First-principles data

Formula; Space group; Case; Theory; Result; lab value
orthorhombic BiCd₂O₂(AsO₄); Cmc2₁; -; DFT-r2SCAN; magnetic moment per atom 0.00 μ_B/atom; -
tetragonal Rh₂UO₆; P4₂/mnm; -; DFT-r2SCAN; bulk modulus 224 GPa; -
monoclinic ScZr₅N₄; C2/m; (100) face; DFT-r2SCAN; surface energy per unit area 1.53 J m-2; -
ringwoodite (Mg₂SiO₄); -; -; r²SCAN+U; "density ρ 3.57 g/cm3; energy relative to competing phases 55 meV atom⁻¹"; density = 3.563 g/cm³ (ringwoodite)